We ran r2SCAN on EuMgCdTl (F-43m) and found that its absorptive part of the interband relative permittivity at 0.5 eV is 43, its absorptive part of the interband relative permittivity at 0.75 eV is 51, its absorptive part of the interband relative permittivity at 1 eV is 44, its absorptive part of the interband relative permittivity at 1.25 eV is 56, its absorptive part of the interband relative permittivity at 1.5 eV is 36 and its absorptive part of the interband relative permittivity at 2 eV is 15.
We ran HSE06 on rhombohedral FeNaO6Sr3 (#167) and found that its maximum absolute local magnetic moment on Fe (atomic-sphere integration) is 2.82 μB.
We ran r2SCAN on orthorhombic BiMg2Pd5 (#55) and found that its bare conduction-electron plasma energy E_p is 3.60 eV, its unscreened plasma energy (minimum over polarisation directions) is 3.18 eV, its localized surface plasmon resonance quality factor −ε_1/ε_2 at 633 nm is 0.47, its solar energy absorption of an opaque layer is 35 %, its daylight transmission at 10 nm thickness is 24 % and its hyperbolic bandwidth is 0.00 eV.
We ran r2SCAN+rVV10 on orthorhombic NH4Be(NH3)F3·NH3 (#19) and found that its energy above the convex hull is 2 meV/atom, its energy of cohesion is 3.77 eV per atom and its density ρ is 1.45 g/cm3.
When trigonal Cl6KSnV (#149) is calculated with r2SCAN+U+rVV10, the EFG V_zz (K) is -0.30 ×10²¹ V/m², the potassium electric field gradient (EFG) asymmetry parameter is 0.00, the K quadrupolar coupling magnitude is 0.433 MHz, the highest NQR transition frequency for K is 0.216 MHz, the EFG V_zz (Sn) is 3.62 ×10²¹ V/m² and the tin electric field gradient (EFG) asymmetry parameter is 0.00.
When rhombohedral BiLi4S8Y3 (#166) is calculated with r2SCAN shifted to the HSE06 gap + SOC, the refractive index perpendicular to the c axis at 589 nm is 2.72 and the index of refraction along c at a wavelength of 589 nm is 2.57.
We ran r2SCAN on tetragonal Ga2LaNiPt (#129) and found that its hyperbolic bandwidth is 0.00 eV and its ⟨ε_2^inter⟩ (800–2500 nm) is 46.
When monoclinic Cl6KTl2Y (#14) is calculated with r2SCAN shifted to the HSE06 gap + SOC, the static refractive index n(0) is 1.84, the ion-clamped dielectric constant is 3.39, the RI at 589 nm is 1.89, the long-wavelength birefringence is 0.022, the birefringence at 589 nm is 0.024 and the ν_d is 26.
We ran r2SCAN on TiNi2Rh (P4/mmm) and found that its avg. Bader charge (Ti) is 1.50 e, its avg. Bader charge (Ni) is -0.32 e and its avg. Bader charge (Rh) is -0.85 e.
When trigonal CsGdO8Se2 (#147) is calculated with r2SCAN, the on-site magnetic moment m_Gd is 6.86 μB.
We ran r2SCAN on orthorhombic NaNb2O8P (#19) and found that its electron effective mass m* is 1.80 m0.
We ran r2SCAN+U shifted to the HSE06 gap on trigonal F6SrV2 (#162) and found that its direct absorption edge (α = 1 μm⁻¹) is 5.15 eV, its calculated E_onset − E_g is 1.53 eV, its direct absorption edge (α = 10 μm⁻¹) is 5.88 eV, its α_dir(589 nm) is 0.00 per μm and its ideal solar cell efficiency for a 0.5 μm thick absorber with direct absorption only is 0.0 %.
When orthorhombic RhSn2Y (#63) is calculated with r2SCAN, the absorptive part of the interband relative permittivity at 3 eV is 14 and the absorptive part of the interband relative permittivity at 5 eV is 10.
We ran r2SCAN+rVV10 shifted to the HSE06 gap on C8H5MnO3 (P21/c) and found that its refractive index at 589 nm at 46° to the c axis is 1.84, its real part of the refractive index at 589 nm with the electric field 17° off the a axis is 1.87 and its index of refraction along b at a wavelength of 589 nm is 1.89.
We ran r2SCAN on half-Heusler GePtTi and found that its first-order pressure coefficient of the electronic gap is 5.1 meV/GPa, its calculated volumetric deformation potential of the energy gap is -0.85 eV, its calculated direct-gap volume deformation potential a_V is -2.39 eV and its K is 167 GPa.
We ran r2SCAN on orthorhombic Ag10Al2Ca (#69) and found that its stiffness coefficient c44 is 43.1 GPa, its stiffness coefficient c55 is 25.4 GPa and its stiffness coefficient c66 is 20.0 GPa.